Simulation summary

An O atom (bonded to C, and to Zr of the surface) of intact adsorbed EtCOOH on hydroxylated monoclinic ZrO2 (-111) facet with 4.5 μ-OH groups per nm² (θ = 0.75 nm⁻²) was studied in PBEsol ΔSCF on r²SCAN+rVV10 geometries (remark: its lab check passed, but had no case like this; at best metastable, as a reacted form is lower; a bond of the surface opens), where its BE(O 1s) relative to E_vac of the surface prior to adsorption (single-line experimental calibration) equals 536.81 eV and its O 1s core-level shift with respect to the substrate line equals 1.98 eV.